Computed values

formula; case; functional; remark; centre of the V d level in the conduction band measured from the top of the valence band [eV]; conduction-band V d-level bottom (VBM set to zero) [eV]; maximum energy of the V d band within the conduction band (VBM = 0) [eV]; electron occupancy of the resonant V d level in the CB [%]; dopant (V) contribution to the V d level within the conduction band (CB) [%]
V-doped 2H-WSe2 (P63/mmc) with 4.17% of W sites substituted (6.7×10²⁰ cm⁻³); non-SOC calculation, bulk layered phase, ordered array of charge-neutral dopants, undoped lattice constants from r2SCAN+rVV10; LAK on r2SCAN+rVV10 geometries; not checked against measurements; 1.84; 1.36; 2.30; 0.0; 34